amorphous 4:1:1 indium-gallium-zinc oxide, O atom (bonded to 3 In and 1 Ga; 3.12 Å from the defect) at an O vacancy with one H 2.6 Å away (charge -1; as H on metal; the missing O was bonded to 3 In and 1 Zn; the metals nearest to the vacant site are Ga at 1.7 Å, In at 1.7 Å, In at 2.5 Å, In at 2.9 Å and Zn at 3.2 Å) by r²SCAN (remark: not checked against measurements; a learned potential made the glass; metals trap two of the electrons, and in HSE06 such forms are almost never as stable as charge +1; without the cell's charged background, about 0.2 eV higher per unit of positive charge; with the core hole its sign may differ) -> initial-state O 1s binding-energy shift (relative to its element's mean in the defect-free film) 0.19 eV, initial-state O 1s binding-energy shift (relative to the same atom without the defect) 0.05 eV
amorphous gallium zinc oxide with an atomic Ga:Zn ratio of 5:1, O atom (bonded to 2 Ga and 1 Zn; 2.49 Å from the defect) at an O vacancy holding two H (charge 0; as two H on metals; the missing O was bonded to 3 Ga; nearest metals Ga at 1.7 Å, Ga at 1.9 Å, Ga at 2.3 Å, Ga at 3.3 Å and Ga at 3.4 Å) by r²SCAN (remark: not checked against measurements; a learned potential made the glass; with the core hole its sign may differ) -> initial-state O 1s binding-energy shift (relative to its element's mean in the defect-free film) 0.49 eV, initial-state O 1s binding-energy shift (relative to the same atom without the defect) -0.09 eV
amorphous indium gallium oxide with an atomic In:Ga ratio of 2:1, O atom (bonded to 4 In; 2.93 Å from the defect) at interstitial H (charge +1; as a hydroxyl; nearest metals In at 2.6 Å, Ga at 2.6 Å, In at 2.7 Å, In at 2.8 Å and In at 3.5 Å) by r²SCAN (remark: not checked against measurements; a learned potential made the glass; without the cell's charged background, about 0.2 eV higher per unit of positive charge; with the core hole its sign may differ) -> initial-state O 1s binding-energy shift (relative to its element's mean in the defect-free film) 0.09 eV, initial-state O 1s binding-energy shift (relative to the same atom without the defect) 0.00 eV
amorphous gallium zinc oxide with an atomic Ga:Zn ratio of 2:1, O atom (bonded to 3 Ga; 3.49 Å from the defect) at interstitial H (charge +1; as a hydroxyl; nearest metals Zn at 2.4 Å, Ga at 2.4 Å, Ga at 2.5 Å, Zn at 2.6 Å and Ga at 2.7 Å) by r²SCAN (remark: not checked against measurements; a learned potential made the glass; without the cell's charged background, about 0.2 eV higher per unit of positive charge; with the core hole its sign may differ) -> initial-state O 1s binding-energy shift (relative to its element's mean in the defect-free film) -0.36 eV, initial-state O 1s binding-energy shift (relative to the same atom without the defect) 0.15 eV
amorphous 1:2:1 indium-gallium-zinc oxide, O atom (bonded to 1 In, 1 Ga and 1 Zn; 3.35 Å from the defect) at interstitial H (charge -1; as a hydroxyl; nearest metals Ga at 2.4 Å, Zn at 2.6 Å, In at 3.0 Å, Ga at 3.1 Å and Ga at 3.5 Å) by r²SCAN (remark: not checked against measurements; a learned potential made the glass; it may ionize in a larger cell; metals trap two of the electrons, and in HSE06 such forms are almost never as stable as charge +1; without the cell's charged background, about 0.2 eV higher per unit of positive charge; with the core hole its sign may differ) -> initial-state O 1s binding-energy shift (relative to its element's mean in the defect-free film) -0.80 eV, initial-state O 1s binding-energy shift (relative to the same atom without the defect) -0.41 eV
InGaZnO4 (amorphous, low density, 5.53 g/cm³), O atom (neighbours Ga at 1.93 Å (which has 4 O), Zn at 2.01 Å (4 O), Zn at 2.08 Å (4 O), In at 2.18 Å (5 O); 2.56 Å from the defect) at an O vacancy holding two H (charge 0; as two H on metals; the missing O was bonded to 3 In and 1 Ga; nearest metals Ga at 1.9 Å, In at 2.3 Å, In at 2.4 Å, In at 2.8 Å and Zn at 3.3 Å) by r²SCAN (remark: not checked against measurements; a learned potential made the glass; includes a lasting rearrangement of the glass; with the core hole its sign may differ) -> initial-state O 1s binding-energy shift (relative to its element's mean in the defect-free film) -0.18 eV, initial-state O 1s binding-energy shift (relative to the same atom without the defect) -0.80 eV
amorphous 1:1:2 indium-gallium-zinc oxide, O atom (bonded to 1 In and 2 Ga; 2.67 Å from the defect) at an O vacancy with one H 3.1 Å away (charge -1; as H on metal; the missing O was bonded to 2 Ga and 1 Zn; the metals nearest to the vacant site are In at 1.8 Å, Zn at 2.1 Å, Ga at 2.7 Å, In at 3.0 Å and Ga at 3.1 Å) by r²SCAN (remark: not checked against measurements; a learned potential made the glass; it may ionize in a larger cell; metals trap two of the electrons, and in HSE06 such forms are almost never as stable as charge +1; without the cell's charged background, about 0.2 eV higher per unit of positive charge; with the core hole its sign may differ) -> initial-state O 1s binding-energy shift (relative to its element's mean in the defect-free film) -0.19 eV, initial-state O 1s binding-energy shift (relative to the same atom without the defect) 0.10 eV
amorphous 1:3:2 indium-gallium-zinc oxide, O atom (bonded to 1 Ga and 3 Zn; to 2 Ga and 1 Zn without the defect; 3.41 Å from the defect) at interstitial H (charge +1; as a hydroxyl; nearest metals Ga at 2.3 Å, Zn at 2.4 Å, Zn at 2.4 Å, Ga at 2.7 Å and Zn at 2.7 Å) by r²SCAN (remark: not checked against measurements; a learned potential made the glass; without the cell's charged background, about 0.2 eV higher per unit of positive charge; with the core hole its sign may differ) -> initial-state O 1s binding-energy shift (relative to its element's mean in the defect-free film) -0.14 eV, initial-state O 1s binding-energy shift (relative to the same atom without the defect) -0.14 eV
amorphous In-Ga-Zn oxide (In:Ga:Zn = 3:2:1), O atom (bonded to 4 In; to 3 In without the defect; 2.92 Å from the defect) at an O vacancy (charge +2; the missing O was bonded to 2 In, 1 Ga and 1 Zn; nearest metals Ga at 2.0 Å, In at 2.1 Å, Zn at 2.2 Å, In at 2.2 Å and In at 3.4 Å) by r²SCAN (remark: not checked against measurements; a learned potential made the glass; without the cell's charged background, about 0.2 eV higher per unit of positive charge; with the core hole its sign may differ) -> initial-state O 1s binding-energy shift (relative to its element's mean in the defect-free film) 0.02 eV, initial-state O 1s binding-energy shift (relative to the same atom without the defect) 0.05 eV
amorphous In-Ga oxide (In:Ga = 1:2), O atom (bonded to 1 In and 2 Ga; 3.93 Å from the defect) at interstitial H (charge -1; as a hydroxyl; nearest metals Ga at 2.4 Å, In at 2.6 Å, Ga at 2.7 Å, Ga at 2.8 Å and Ga at 3.1 Å) by r²SCAN (remark: not checked against measurements; a learned potential made the glass; metals trap two of the electrons, and in HSE06 such forms are almost never as stable as charge +1; includes a lasting rearrangement of the glass; without the cell's charged background, about 0.2 eV higher per unit of positive charge; with the core hole its sign may differ) -> initial-state O 1s binding-energy shift (relative to its element's mean in the defect-free film) 0.30 eV, initial-state O 1s binding-energy shift (relative to the same atom without the defect) 0.00 eV
amorphous In-Ga-Zn oxide (In:Ga:Zn = 5:1:3), O atom (neighbours Ga at 1.81 Å (which has 3 O), Zn at 1.97 Å (4 O), In at 2.09 Å (6 O); 1.98 Å from the defect) at an O vacancy holding one H (charge -1; as H on metal; the missing O was bonded to 1 In, 1 Ga and 1 Zn; nearest metals Zn at 1.5 Å, In at 2.1 Å, Ga at 2.5 Å, Zn at 3.3 Å and Zn at 3.4 Å) by r²SCAN (remark: not checked against measurements; a learned potential made the glass; it may ionize in a larger cell; metals trap two of the electrons, and in HSE06 such forms are almost never as stable as charge +1; without the cell's charged background, about 0.2 eV higher per unit of positive charge; with the core hole its sign may differ) -> initial-state O 1s binding-energy shift (relative to its element's mean in the defect-free film) -0.82 eV, initial-state O 1s binding-energy shift (relative to the same atom without the defect) -0.85 eV
amorphous 5:1:6 indium-gallium-zinc oxide, O atom (neighbours Ga at 1.92 Å (which has 5 O), Zn at 2.02 Å (4 O), In at 2.20 Å (4 O), In at 2.21 Å (6 O); 3.21 Å from the defect) at an O vacancy holding one H (charge -1; as H on metal; the missing O was bonded to 2 In and 2 Zn; nearest metals Zn at 1.8 Å, In at 1.9 Å, In at 1.9 Å, Zn at 2.5 Å and Zn at 3.1 Å) by r²SCAN (remark: not checked against measurements; a learned potential made the glass; the structure isn't a minimum in HSE06; metals trap two of the electrons, and in HSE06 such forms are almost never as stable as charge +1; without the cell's charged background, about 0.2 eV higher per unit of positive charge; with the core hole its sign may differ) -> initial-state O 1s binding-energy shift (relative to its element's mean in the defect-free film) 0.73 eV, initial-state O 1s binding-energy shift (relative to the same atom without the defect) 0.37 eV
amorphous indium zinc oxide with an atomic In:Zn ratio of 1:2, O atom (bonded to 2 In and 2 Zn; 3.55 Å from the defect) at an O vacancy holding two H (charge +2; as one H on metal and a hydroxyl; the missing O was bonded to 1 In and 3 Zn; nearest metals Zn at 1.7 Å, In at 1.9 Å, Zn at 2.2 Å, Zn at 2.7 Å and In at 3.3 Å) by r²SCAN (remark: not checked against measurements; a learned potential made the glass; without the cell's charged background, about 0.2 eV higher per unit of positive charge; with the core hole its sign may differ) -> initial-state O 1s binding-energy shift (relative to its element's mean in the defect-free film) 0.01 eV, initial-state O 1s binding-energy shift (relative to the same atom without the defect) 0.10 eV
amorphous In-Ga oxide (In:Ga = 1:1), O atom (bonded to 1 In and 2 Ga; 3.07 Å from the defect) (the lower in shift of 2 such) at interstitial H (charge -1; as H on metal; nearest metals Ga at 1.5 Å, In at 2.3 Å, Ga at 3.2 Å, In at 3.3 Å and Ga at 3.3 Å) by r²SCAN (remark: not checked against measurements; a learned potential made the glass; usually not the lowest form at this charge; without the cell's charged background, about 0.2 eV higher per unit of positive charge; with the core hole its sign may differ) -> initial-state O 1s binding-energy shift (relative to its element's mean in the defect-free film) -0.29 eV, initial-state O 1s binding-energy shift (relative to the same atom without the defect) 0.19 eV
amorphous 2:3:1 indium-gallium-zinc oxide, O atom (bonded to 1 In and 2 Ga; 3.10 Å from the defect) at an O vacancy (charge 0; the missing O was bonded to 1 In and 2 Ga; nearest metals Ga at 1.5 Å, In at 1.9 Å, Ga at 2.4 Å, Ga at 3.3 Å and Ga at 3.7 Å) by r²SCAN (remark: not checked against measurements; a learned potential made the glass; with the core hole its sign may differ) -> initial-state O 1s binding-energy shift (relative to its element's mean in the defect-free film) -0.01 eV, initial-state O 1s binding-energy shift (relative to the same atom without the defect) -0.03 eV
amorphous In-Zn oxide (In:Zn = 1:5), O atom (bonded to 1 In and 3 Zn; 3.59 Å from the defect) at an O vacancy holding two H (charge +2; as one H on metal and a hydroxyl; the missing O was bonded to 4 Zn; nearest metals Zn at 1.9 Å, Zn at 2.0 Å, Zn at 2.2 Å, Zn at 2.4 Å and Zn at 2.7 Å) by r²SCAN (remark: not checked against measurements; a learned potential made the glass; without the cell's charged background, about 0.2 eV higher per unit of positive charge; with the core hole its sign may differ) -> initial-state O 1s binding-energy shift (relative to its element's mean in the defect-free film) 0.24 eV, initial-state O 1s binding-energy shift (relative to the same atom without the defect) 0.11 eV